Computed values

tetragonal RuVO4 (P-421m) was studied in DFT-PBE, where its crystal density equals 5.848 g/cm3, its mean nearest-neighbour distance equals 1.919 Å, its unit-cell edge length a equals 4.662 Å, its unit-cell parameter c equals 5.644 Å and its average Ru-site bond length (6 nearest neighbors) equals 2.004 Å.

Within DFT-PBEsol, trigonal Al2B2N3P (P3m1) is found to have a crystal density of 3.143 g/cm3, a mean nearest-neighbour distance of 1.702 Å, a unit-cell edge length a of 3.022 Å, a unit-cell parameter c of 9.923 Å and a mean first-shell distance at the Al site of 1.862 Å.

tetragonal Sr3Co2S5Cl2 (I4/mmm) was studied in rev-vdW-DF2, where its crystal density equals 4.020 g/cm3, its mean nearest-neighbour distance equals 2.545 Å, its unit-cell edge length a equals 4.276 Å, its unit-cell parameter c equals 27.64 Å and its average S-site bond length (2 nearest neighbors) equals 2.221 Å.

Measurements on unstrained Na2O (Fm-3m) find a density of 2.395 g/cm³. antifluorite Na2O ((110) biaxial strain, ε = +0.8%) was studied in DFT-PBEsol, where its crystal density equals 2.409 g/cm3, its mean nearest-neighbour distance equals 2.394 Å, its shortest Na–neighbor distance in the first coordination shell equals 2.394 Å, its largest Na–ligand distance in the first coordination shell equals 2.412 Å and its strain perpendicular to the (110) plane equals -0.501 %.

Co2Ni2PtSi3 (Pm) was studied in DFT-PBE, where its crystal density equals 8.594 g/cm3, its mean nearest-neighbour distance equals 2.325 Å, its unit-cell edge length a equals 5.638 Å, its length of lattice vector b equals 2.757 Å, its unit-cell parameter c equals 6.400 Å and its cell angle beta (conventional cell) equals 91.71 degrees.

Within DFT-PBE, Cr2HfZrN4 (P2/m) is found to have a crystal density of 8.659 g/cm3, a mean nearest-neighbour distance of 2.149 Å, a unit-cell edge length a of 5.104 Å, a length of lattice vector b of 3.159 Å, a unit-cell parameter c of 5.474 Å and a cell angle beta (conventional cell) of 111.0 degrees.

Measurements on BAs (F-43m) find a density of 5.22 g/cm³ and a = 4.777 Å. cubic BAs (F-43m) was studied in DFT-r2SCAN, where its crystal density equals 5.192 g/cm3, its mean nearest-neighbour distance equals 2.073 Å, its unit-cell edge length a equals 4.787 Å and its average As-site bond length (4 nearest neighbors) equals 2.073 Å.

When HfTe2 (P-3m1) is measured, a = 3.949, c = 6.651 Å (octahedral, metal-rich sample). trigonal HfTe2 (P-3m1) was studied in PBE+D3(BJ), where its crystal density equals 8.408 g/cm3, its mean nearest-neighbour distance equals 2.870 Å, its unit-cell edge length a equals 3.883 Å, its unit-cell parameter c equals 6.559 Å and its average Te-site bond length (3 nearest neighbors) equals 2.870 Å.

In2GaAl4N7 (Imm2) was studied in DFT-PBE, where its crystal density equals 4.921 g/cm3, its mean nearest-neighbour distance equals 1.946 Å, its unit-cell edge length a equals 3.240 Å, its length of lattice vector b equals 22.93 Å, its unit-cell parameter c equals 4.591 Å and its average N-site bond length (4 nearest neighbors) equals 1.998 Å.

orthorhombic W2CoAg (Pmmm) was studied in DFT-PBE, where its crystal density equals 14.86 g/cm3, its mean nearest-neighbour distance equals 2.619 Å, its unit-cell edge length a equals 2.720 Å, its length of lattice vector b equals 3.967 Å, its unit-cell parameter c equals 5.535 Å and its average W-site bond length (11 nearest neighbors) equals 2.743 Å.

Experimentally, HfN (Fm-3m) has a density of 14 g/cm³ and a = 4.54 Å (rock-salt). Within DFT-PBE, rock-salt HfN is found to have a crystal density of 13.59 g/cm3 and a unit-cell edge length a of 4.549 Å.

When Mn2O3 (bixbyite, Ia-3) is measured, the density is 5.027 g/cm³ (X-ray density from cell volume, diffraction). rhombohedral Mn2O3 (R-3c) (↑↓↑↓ spin stacking of (10-10) planes) was studied in DFT-PBEsol, where its crystal density equals 5.340 g/cm3 and its mean nearest-neighbour distance equals 1.868 Å.